DFT results

compound; case; method; remark; result
hydroxylated rutile SnO2(110), with 4.7 terminal OH and 4.7 bridging OH per nm²; "Ti atom (in Cl3Ti; bonded to 3 Cl, and to 2 O of the surface) of the adsorbed product of the step O-H* + TiCl4 → O-TiCl3* + HCl, coverage 0.78 per nm²"; HSE06 ΔSCF on r²SCAN+rVV10 geometries; "not checked against measurements; the product may have lower forms; less sure for a transition metal in a compound"; core-level Ti 2p3/2 binding-energy shift (relative to Ti bonded to 4 Cl in gaseous TiCl4) -2.07 eV
hydroxylated anatase TiO2(001), with 4.7 terminal OH per nm²; "surface Ti atom (bonded to 6 O; 1.5 Å below the adsorbate-free surface's top heavy atom) beside the adsorbed product of the step O-H* + MoO2Cl2 → O-MoO2Cl* + HCl, coverage 0.78 per nm²"; HSE06 ΔSCF on r²SCAN+rVV10 geometries; "its lab check passed, but had no case like this; the real surface's full reconstruction is left out; the product may have lower forms; less sure for a transition metal in a compound"; core-level Ti 2p3/2 binding-energy shift (relative to the substrate's own line) -0.04 eV
bare Co(0001); "Ti atom (in C6H18N3Ti; bonded to 3 N, and to 2 Co of the surface) of the adsorbed product of the step Ti(NMe2)4 → Ti(NMe2)3* + NMe2*, coverage 1.19 per nm²"; r²SCAN ΔSCF on r²SCAN+rVV10 geometries; "not checked against measurements; the product may have lower forms; less sure for a transition metal in a compound"; "core-level Ti 2p3/2 binding-energy shift (relative to Ti bonded to 4 N in gaseous Ti(NMe2)4, after adding the adsorbate-free surface's work function) -0.92 eV; initial-state part of the Ti 2p3/2 shift (relative to Ti bonded to 4 N in gaseous Ti(NMe2)4, after adding the adsorbate-free surface's work function) 2.12 eV; final-state (screening) part of the Ti 2p3/2 shift (relative to Ti bonded to 4 N in gaseous Ti(NMe2)4, after adding the adsorbate-free surface's work function) -3.04 eV"
bare TiN(100); "surface Ti atom (bonded to 5 N, and to N of the adsorbate; 0.1 Å below the adsorbate-free surface's top heavy atom) beside the adsorbed product of the step SiH2(NHtBu)2 → SiH2(NHtBu)* + NHtBu*, coverage 0.86 per nm²"; PBEsol ΔSCF on r²SCAN+rVV10 geometries; "its lab check passed, but had no case like this; the program warned about the relaxation's electronic state; the product may have lower forms"; core-level Ti 2p3/2 binding-energy shift (relative to the substrate's own line) -0.02 eV
clean (001)-oriented C54 TiSi₂ surface; "surface Ti atom (bonded to 8 Si, and to S of the adsorbate; level with the adsorbate-free surface's top heavy atom) beside intact adsorbed COS, coverage 0.64 per nm²"; PBEsol ΔSCF on r²SCAN+rVV10 geometries; "its lab check passed, but had no case like this; the thin slab distorts; the surface is metastable, as it has a lower form; partly dissociated, with a bond stretched by over 18%"; core-level Ti 2p3/2 binding-energy shift (relative to the substrate's own line) 0.46 eV